First-principles data

crystal  space group  functional  result
Fe2RuS6  P-3  r2SCAN+rVV10  density 5.47 g/cm³; energy above competing phases 18 meV/atom; cohesive energy 4.50 eV/atom
Cu2ZrIn  Fm-3m  r2SCAN+rVV10  shear modulus 59 GPa; Young's modulus 154 GPa